Simulation summary

1. Si-O bond scission in Si(CH$_3$)$_3$-OSiH$_3$ (low-k OSG cluster model) by aqueous HF in the presence of HCl, 3 additional explicit water molecules, 1 M preassociated etchant, direct pathway without adduct formation: PBE0-D3(BJ)/SMD//B3LYP-D4 (remark: this method missed its lab check) free energy of activation ΔG$_{act}$ (25 °C, max. rise from reactants or any prior minimum) 87.4 kJ mol⁻¹, per-bond log10 TST rate (rate in s⁻¹) for 1 M preassociated etchant at T = 25 °C -2.5
2. the aqueous cleavage of the Si-N bond of SiF3-NHSiH3 (a cluster model of silicon nitride) by water (helped by H2PO4⁻), 3 further explicit waters, etchant at 1 mol/L, associative path: ωB97M-V/SMD//B3LYP-D4 (remark: this method missed its lab check; ωB97M-V's Si-N barriers are far below those from measured etch rates) free energy of activation ΔG$_{act}$ (25 °C, max. rise from reactants or any prior minimum) 48.7 kJ mol⁻¹, log10(k$_{Eyring}$/s⁻¹) per bond at 25 °C with 1 mol/L etchant 4.3